Calculated properties

rhombohedral dibismuth triselenide (R3̄m, rhombohedral), carbon dopant on a bismuth site; hybrid DFT (HSE06) (remark: this method missed its lab check); highest stable charge 1 e; lowest stable charge 0.00 e